Calculated properties

Crystal	Symmetry	Functional	Computed band gap [eV]
ordered Ta₀.₅Nb₀.₅S₃	P1̄	evGW0	0.88